Simulation summary

Formula; Space group; System; Method; Largest screened d-shell local moment in the paramagnetic phase [μB]; Largest unscreened (instantaneous) d-shell local moment [μB]; Quasiparticle mass enhancement factor m*/mb
TiB; Pnma; +2.4% biaxial strain in the (010) plane; PBEsol+DMFT; 0.114; 1.576; 1.149